crystal & space group & system & theory & result \\
\hline
CoNb3S6 (10-10) & #182 & outermost layer half a layer of Nb2S4, subsurface CoNb2S4 & r2SCAN meta-GGA & moment within spheres of topmost atoms (Co) 1.69 μB \\
CuScS2 & P3m1 & (10-12) surface, ending in S over Sc, from the bulk band edges & HSE06 hybrid DFT & ionization potential 5.5 eV \\